r²SCAN run on Sr2Ca2As2O (space group I4/mmm) finished: net spin moment = 0.00 μ_B/atom
r2SCAN+rVV10 run on BaZrTe3 (space group Pnma) finished: net spin moment = 0.00 μ_B/atom
r²SCAN run on spinel GeSi2N4 finished: net spin moment = 0.00 μ_B/atom
r²SCAN run on Y4ZnS3 (space group I4/mmm) finished: net spin moment = 0.00 μ_B/atom
r²SCAN run on Tl3InSb2Te2Se4 (space group P-3m1) finished: net spin moment = 0.00 μ_B/atom
r2SCAN+rVV10 run on Cs8Rb3O4 (space group P-3m1) finished: net spin moment = 0.00 μ_B/atom
r2SCAN+U run on CuPdO2 (space group Pmna) finished: net spin moment = 0.00 μ_B/atom
HSE06 run on Ba3Ir2O9 (space group P-6m2) (remark: the magnetic order is undecided) finished: net spin moment = 0.00 μ_B/atom
r²SCAN run on BaI2 (space group Fm-3m) finished: net spin moment = 0.00 μ_B/atom
r²SCAN run on Li2MgGeTe4 (space group I-4) finished: net spin moment = 0.00 μ_B/atom
r2SCAN+U run on SmMoO3 (space group Cmcm) (remark: 4f moments left out) finished: net spin moment = 0.00 μ_B/atom
r²SCAN run on PbSn2O6 (space group P321) finished: net spin moment = 0.00 μ_B/atom
HSE06 run on Pb2TiGeO6 (space group P4mm) finished: net spin moment = 0.00 μ_B/atom
HSE06 run on La3Al5O12 garnet finished: net spin moment = 0.00 μ_B/atom
PBEsol run on BiInS2 (space group P6_3/mcm) finished: net spin moment = 0.00 μ_B/atom
r²SCAN run on MgTe7 (space group C2) finished: net spin moment = 0.00 μ_B/atom
r2SCAN+rVV10 run on Ag3Mg2AuGe2Te8 (space group P-4) finished: net spin moment = 0.00 μ_B/atom
r2SCAN+D4 run on Nb3SI7 (space group C2/m) finished: net spin moment = 0.00 μ_B/atom
HSE06 run on Ir2B (space group P4_2/mnm) finished: net spin moment = 0.24 μ_B/atom
PBEsol run on Bi4In8Ga4O21 (space group Cm) finished: net spin moment = 0.00 μ_B/atom
r²SCAN run on W4Re8Al8Si15Bi4Sb (space group I4/mmm) finished: net spin moment = 0.00 μ_B/atom
r²SCAN run on K8NbMo7O24 (space group Pm-3m) finished: net spin moment = 0.00 μ_B/atom
r2SCAN+D4 run on PtIrTe2 (space group R3m) finished: net spin moment = 0.00 μ_B/atom
HSE06 run on Tl2In2(PO4)2(SO4) (space group P2_12_12_1) finished: net spin moment = 0.00 μ_B/atom
PBEsol run on Nb9AuIn (space group R3m) finished: net spin moment = 0.00 μ_B/atom
r2SCAN+rVV10 run on Sn3O4 (space group P2_1/c) finished: net spin moment = 0.00 μ_B/atom
r2SCAN+D4 run on Co3Te4I2 (space group P-3m1) finished: net spin moment = 0.00 μ_B/atom
r²SCAN run on ScTi2VN2 (space group Amm2) finished: net spin moment = 0.00 μ_B/atom
r²SCAN run on YMn2Si2 (space group I4/mmm) finished: net spin moment = 0.00 μ_B/atom
r²SCAN run on Ca2O (space group P42/mnm) finished: net spin moment = 0.00 μ_B/atom
r²SCAN run on Ti3Ag7C2 (space group P-3m1) finished: net spin moment = 0.00 μ_B/atom
r2SCAN+U run on NiMo(BO3)2 (space group R-3) finished: net spin moment = 0.00 μ_B/atom